Computed values

- LiAlO2 (P41212), (001) surface, 7.9 Å film: PBEsol+D3 ionization potential (IP) 6.31 eV
- In₃As₂Sb (112̄0) surface (P3m1), d_slab = 6.6 Å: GGA-PBEsol ionization potential (IP) 4.82 eV
- ordered In₀.₄Al₀.₆As₀.₈Sb₀.₂ (112̄0) surface (R3m), d_slab = 6.3 Å: DFT-LDA ionization potential (IP) 5.24 eV
- AgYCs₂F₆ (110) surface (Fm3̄m), d_slab = 6.6 Å: r²SCAN ionization potential (IP) 6.40 eV
- SnS, nanosheet: GGA-PBEsol ionization potential (IP) 4.48 eV
- Cd₂AsCl (112̄0) surface (R3m), d_slab = 4.4 Å: r²SCAN ionization potential (IP) 5.76 eV
- ordered Mg₀.₅Zn₀.₅O (112̄0) surface (P3m1), d_slab = 8.2 Å: GGA-PBEsol ionization potential (IP) 5.76 eV
- chalcopyrite NaPN₂ (110) surface (I4̄2d), d_slab = 7.0 Å: r²SCAN ionization potential (IP) 5.43 eV
- InAlN2 (Pmc21), (010) surface, 11.6 Å film: GGA-PBE ionization potential (IP) 5.07 eV
- Sc₂O₃ (112̄0) surface (R3̄), d_slab = 5.4 Å: GGA-PBEsol ionization potential (IP) 5.79 eV
- CuSrSb (112̄0) surface (P6₃/mmc), d_slab = 6.7 Å: WC ionization potential (IP) 3.57 eV
- Al₂Si₂O₇ (001) surface (C2/c), d_slab = 8.8 Å: GGA-PBE ionization potential (IP) 6.91 eV
- SnGe (Pmma), (001) surface, 6.3 Å film, hydrogen-capped: PBE+D3(BJ) ionization potential (IP) 4.98 eV
- GaSe, nanosheet: r²SCAN ionization potential (IP) 6.04 eV
- GeBi2SeTe3 (R3m), sheet, 1 layer: vdW-DF-C09 (remark: doubtful) ionization potential (IP) 4.59 eV
- InScYN₃ (100) surface (Imm2), d_slab = 10.0 Å: PBE0 ionization potential (IP) 4.60 eV